Simulation summary

Formula & Symmetry & System & Method & Result \\
\hline
monoclinic As$_{2}$O$_{2}$Cl$_{6}$ & C2/m, No. 12 & - & r2SCAN+D4 & ΔH$_{f}$ -0.8 eV atom⁻¹ \\
orthorhombic YNiIn$_{2}$ & Cmcm, No. 63 & - & r2SCAN+rVV10 & ΔH$_{f}$ -0.5 eV atom⁻¹ \\
orthorhombic TiMnB & Pnma, No. 62 & - & DFT (r2SCAN) & D$_{calc}$ 5.79 g cm⁻³; crystal binding energy relative to isolated atoms 5.27 eV atom⁻¹; D(E$_{F}$) 0.448 per eV per atom \\
hexagonal BiTeF & P6$_{3}$mc, No. 186 & - & r2SCAN+D4 & D$_{calc}$ 7.24 g cm⁻³; energy relative to competing phases 110 meV atom⁻¹ \\
orthorhombic Ti$_{2}$TaO$_{6}$Br & Cmcm, No. 63 & - & r2SCAN+rVV10 & ΔH$_{f}$ -3.0 eV atom⁻¹ \\
trigonal Rb$_{3}$ScBr$_{6}$ & P$\bar{3}$1c, No. 163 & - & DFT-PBE & total magnetic moment per atom 0.0 Bohr magnetons per atom \\
trigonal AgInP$_{2}$Se$_{6}$ & P$\bar{3}$1c, No. 163 & gap: G0W0, wavelength: 475, thickness: 500 & r2SCAN+rVV10 & calculated Kane parameter E$_{p}$ for the transition across the lowest direct bandgap 0.00 eV \\
monoclinic NaCa$_{2}$ReH$_{6}$ & P2$_{1}$/c, No. 14 & - & DFT (r2SCAN) & D$_{calc}$ 4.53 g cm⁻³; energy relative to competing phases 15 meV atom⁻¹; crystal binding energy relative to isolated atoms 3.16 eV atom⁻¹ \\